Within r2SCAN+rVV10, a polar Pca2_1 Hf0.5Zr0.5O2(111) slab between the (0001) faces of two ruthenium electrodes shorted together (6 cation planes thick, ordered alloy, hcp Ru strained to fit the film, abrupt single-domain model, polarization counted from cubic fluorite, polarized from bottom to top, with one added H atom just under cation plane 6 from the bottom (by its place in the cubic fluorite), one per 45 Å², neutral cell, planes counted from the interface that the polarization points away from) (remark: not checked against measurements) is found to have a local cation–anion polar displacement normal to the interface at cation plane 1 of 0.15 Å, a local cation–anion polar displacement normal to the interface at cation plane 2 of 0.18 Å, a local cation–anion polar displacement normal to the interface at cation plane 3 of 0.17 Å, a local cation–anion polar displacement normal to the interface at cation plane 4 of 0.17 Å, a local cation–anion polar displacement normal to the interface at cation plane 5 of 0.17 Å and a local cation–anion polar displacement normal to the interface at cation plane 6 of 0.35 Å.